Computed values

- K4HClBr2 [No. 10], (001) biaxial strain, ε = +2.25%: GGA-PBEsol V/N 31.8 A^3/atom
- PbGe2Si5 [Cm]: PET-MAD-S 1.6 (machine-learned potential) bulk modulus 71 GPa
- MgSiPSb [No. 24], constrained to the MgSiPAs lattice: GW (G0W0 from r2SCAN) calculated direct band gap 1.153 eV
- Zr5Sc [No. 189]: GGA-PBEsol bulk modulus 92 GPa